Simulation summary

* ScZr2Rh (P4mm): r2SCAN avg. Bader charge (Sc) 1.33 e, avg. Bader charge (Zr) 0.29 e, avg. Bader charge (Rh) -1.92 e
* Sc6NiZn5 (Cmmm): r2SCAN imaginary part of the interband dielectric function at 0.5 eV 41, imaginary part of the interband dielectric function at 0.75 eV 18, imaginary part of the interband dielectric function at 1 eV 9.5, imaginary part of the interband dielectric function at 1.25 eV 11, imaginary part of the interband dielectric function at 1.5 eV 15, imaginary part of the interband dielectric function at 2 eV 14